DFT results

- Ni(CH$_2$CHCH$_2$)$_2$/NiSi(010) (Ni/Si-terminated, axis convention b < a < c): rev-vdW-DF2 (remark: some starts fell apart, so it may be short-lived) ΔZPE of adsorption 0 eV, net Bader charge of the adsorbate -2.01 e, ΔΦ$_{ads}$ at an area of 1.16 nm² per adsorbate -0.69 eV, harmonic ν$_{max}$ of the adsorbate 3086 cm^-1
- surface-bound CH$_3$CH$_2$NCH$_2$ on aluminum-terminated Ni$_2$Al$_3$(10$\bar{1}$1): rev-vdW-DF2 ΔZPE of adsorption 0.03 eV, net Bader charge of the adsorbate -1.56 e, ΔΦ$_{ads}$ at an area of 1.21 nm² per adsorbate -0.24 eV, harmonic ν$_{max}$ of the adsorbate 3017 cm^-1
- adsorbed CH$_3$C(CH$_2$)OH on W(110): rev-vdW-DF2 ΔZPE of adsorption -0.05 eV, net Bader charge of the adsorbate -0.80 e, ΔΦ$_{ads}$ at an area of 1.14 nm² per adsorbate -0.67 eV, harmonic ν$_{max}$ of the adsorbate 3514 cm^-1
- CH$_3$OH adsorbed on the Al/Ru-terminated RuAl(110) surface: rev-vdW-DF2 ΔZPE of adsorption 0.05 eV, net Bader charge of the adsorbate 0.02 e, ΔΦ$_{ads}$ at an area of 1.01 nm² per adsorbate -0.74 eV, harmonic ν$_{max}$ of the adsorbate 3591 cm^-1
- CpH adsorbed on Al-terminated D023-ZrAl3(110): rev-vdW-DF2 ΔZPE of adsorption 0.03 eV, net Bader charge of the adsorbate -1.08 e, ΔΦ$_{ads}$ at an area of 1.47 nm² per adsorbate 0.03 eV, harmonic ν$_{max}$ of the adsorbate 3111 cm^-1
- Ru(chd)(CO)3 adsorbed on Ru(10-15), chd: 1,3-cyclohexadiene: rev-vdW-DF2 (remark: some starts fell apart, so it may be short-lived) ΔZPE of adsorption -0.1 eV, net Bader charge of the adsorbate -0.99 e, ΔΦ$_{ads}$ at an area of 1.69 nm² per adsorbate -0.25 eV
- Al(C$_2$H$_5$)$_2$I on the (101) face of Al/Cu-terminated θ-CuAl$_2$: rev-vdW-DF2 (remark: a bond is so stretched that an adsorbate may be little more than its pieces) ΔZPE of adsorption -0.01 eV, net Bader charge of the adsorbate -0.09 e, ΔΦ$_{ads}$ at an area of 1.41 nm² per adsorbate -0.11 eV, harmonic ν$_{max}$ of the adsorbate 2973 cm^-1